Computed values

crystal; symmetry; system; method; remark; result
Ti2CoCu; P4/mmm; -; PBE; -; "density of states within about 0.2 eV of the Fermi level 1.206 states/eV per atom; spin polarisation near the Fermi level 9.34 %; largest spin moment on one atom 0.796 μB"
NbS₂ (niobium disulfide); -; 2D sheet; PBE; doubtful; density of states within about 0.2 eV of the Fermi level 0.592 states/eV per atom